First-principles data

| compound | system | theory | remark | result |
|---|---|---|---|---|
| cleavage of the Si–Si bond in the Si cluster model SiHF2-SiH3 by aqueous HF2⁻ | 3 additional explicit H₂O, etchant at 1 mol L⁻¹, alternative pathway (associative) rather than the lowest found | DLPNO-CCSD(T)/CBS//B3LYP-D4 plus ωB97M-V/SMD solvation | this method missed its lab check | Gibbs free energy barrier at 25 °C (largest rise from the reactants or any preceding minimum) 73.2 kJ/mol |
| Σ43 (335)[1-10] symmetric tilt grain boundary in rock-salt TaC | - | DFT (r2SCAN) | not checked against measurements | W_sep (work of separation) 4.81 J m-2 |
| single gas-phase pair of neutral Na and Ru atoms | lowest electronic state found, head-on collision, vs. center-of-mass energy | scalar-relativistic PBE0 | not checked against measurements | r_min at 1000 eV 0.4925 Å; r_min at 3000 eV 0.324 Å |
| the aqueous conversion of [Sn(C5H7O2)(H2O)2]⁺ (distorted seesaw, singlet, ligand bound by 2 carbonyl O) to [Sn(C5H7O2)(H2O)3]⁺ (square pyramidal, singlet, ligand bound by 2 carbonyl O) | balanced by liquid water; ligand, in any protonation state: acetylacetonate | LC-ωPBE-D3(BJ)/SMD//B3LYP-D4 with no outer waters | not checked against measurements | change in standard Gibbs free energy at 25 °C 20.6 kJ/mol |